DFT results

Q: What does r²SCAN (Freysoldt) give for complex of yttrium and an adjacent fourfold-coordinated vacancy in HfO2 with Δμ(O) set to −4.5 eV?
A: The trap depth of the first electron is 2.03 eV, the optical ionisation energy of the first captured electron is 3.08 eV and the effective correlation energy U is 0.662 eV.